## GeAs2Se4 in R-3m, start: r²SCAN
GW (G0W0@r2SCAN) results
calculated energy gap: 0.75 eV

## HfW2O8 in C2/m
G0W0@r2SCAN (with r2SCAN's spin-orbit coupling added) results
calculated minimum direct band gap (G0W0+SOC): 5.49 eV
calculated ΔEg (direct minus fundamental, SOC-corrected G0W0): 0.05 eV

## Sn7VO16 in Immm
r2SCANh results
calculated density: 6.75 g/cc
E_hull (compound itself excluded from the hull): 14 meV per atom

## Sc6AsSe5 in C2/m
DFT-PBEsol results
calculated energy gap: 0.00 eV

## Pd6S in P4/mmm
DFT-r2SCAN results
elastic shear modulus: 42 GPa
E: 116 GPa

## ZnMnSi2O6 in P21/c
r2SCANh results
largest atom-resolved magnetic moment: 4.14 μB
magnetisation μ0M: 0.00 T
lowest energy among non-FM spin configurations, referenced to FM: -1 meV per magnetic atom

## Ga2Se5 in C2/m, H at an interstitial site
the study of a defect (r2SCAN+rVV10, against HSE06's band edges) results
defect formation energy at mid-gap under the most favorable growth conditions: 1.15 eV

## LiCuMg28Al2O32 in Cmmm
r2SCANh results
net magnetization: 0.00 μB per atom